Calculated properties

r2SCAN+rVV10 gives OsSBr₇ (Cm, No. 8) a magnetic moment of 0.0 μB per atom.

r2SCAN gives SnZrLi (P6₃/mmc, No. 194) a ΔH_f of -0.5 eV per atom.

PBE0 gives CuMn2Ge2O6(OH)4 (P21/c) a ΔH_f of -1.4 eV per atom.

r2SCAN predicts that AlV₂B₂ (Cmmm, No. 65) has a magnetic moment of 0.4 μB per atom.

HSEsol gives Pd₂CsSe₂ (R3̄m, No. 166) a calculated energy gap of 1.5 eV.

HSE06 predicts that LiKSi₂O₅ (P2₁, No. 4) has a calculated minimum vertical gap between the valence and conduction bands of 6.68 eV.

r2SCAN gives LiAsH₂ (P4̄2₁m, No. 113) a H Bader charge of -0.26 e.

r2SCAN predicts that TmRuGa3 (Pm-3m) has a DOS(E_F)/(mean DOS on the emptier side) of 0.87 and an average density of states on the emptier side of 0.35 per eV per atom.